compound, system, functional, remark, outward kinetic energy left to the SiCl once it has escaped (estimated after a recoil of 9.623 eV) [eV]
"(111)-oriented Si slab with one Si-H bond per top atom, to which 0.9 HCl per nm² is then added", "recoil ejection of SiCl from the surface, center-of-mass impulse on SiCl along the outward normal, with its Si atom 2.24 Å below the highest atom and 3 Si-Si bonds to the substrate, cell area 1.15 nm², T = 0 K", r²SCAN molecular dynamics, not checked against measurements, 0.53